Calculations on Ta2CN (P63/mmc) with r2SCAN meta-GGA yield a formation energy per atom of -1.0 eV per atom.
Calculations on NaCu2AlP2 (Ibam) with vdW-DF3-opt2 yield a formation energy per atom of -0.2 eV per atom.
Calculations on Li₇Sn (Fm3̄m, cubic) with r2SCAN meta-GGA yield a formation energy per atom of -0.2 eV per atom.
With DFT (PBE), we obtain for TaRuGe (Ima2, orthorhombic) a formation energy per atom of -0.4 eV per atom.
Calculations on Sr₃Fe₂O₅ (Cmmm, orthorhombic) with r2SCAN+U yield a formation energy per atom of -2.4 eV per atom.
With r2SCAN meta-GGA, we obtain for CsNb₃Se₆ (P6₃22, hexagonal) a formation energy per atom of -1.2 eV per atom.
Calculations on AuTl₂ (Pnma, orthorhombic) with r2SCAN meta-GGA yield a formation energy per atom of 0.0 eV per atom.
Calculations on Mn₂CrTi₂N₅ (R3m, rhombohedral) with r2SCAN+rVV10 yield a formation energy per atom of -1.2 eV per atom.
With HSEsol, we obtain for BaGe₂S₅ (Cm, monoclinic) a formation energy per atom of -0.9 eV per atom.
With r2SCAN meta-GGA, we obtain for NaMo₂O₆ (Cmcm, orthorhombic) a formation energy per atom of -2.1 eV per atom.
With r2SCAN meta-GGA, we obtain for RbPaS₃ (I4/mcm, tetragonal) a formation energy per atom of -1.8 eV per atom.
Calculations on KMoS₂ (P1̄, triclinic) (treated as non-magnetic) with r2SCAN meta-GGA yield a formation energy per atom of -1.0 eV per atom.